Computed values

Within EAM (force field), Fe2Pd6Cu (space group Fmmm) is found to have a lowest optical phonon frequency at Γ (imaginary shown as negative) of 102.1 cm⁻¹.

NiAs-type PtSn (space group P63/mmc) was studied in DFT-HSE06, where its density of states within about 0.4 eV of the Fermi energy equals 0.317 states/eV per atom.

Within TM, Ti2Rh2Ni2GaAl (space group P-4m2) is found to have a density of states within about 0.4 eV of the Fermi energy of 0.843 states/eV per atom.

Within DFT-PBEsol, a neutral Zn vacancy defect (VZn) in Pt9Zn2Sn (space group P4/mmm) (calculated in a cell of 24 atoms) is found to have a density of states within about 0.4 eV of the Fermi energy of 0.743 states/eV per atom.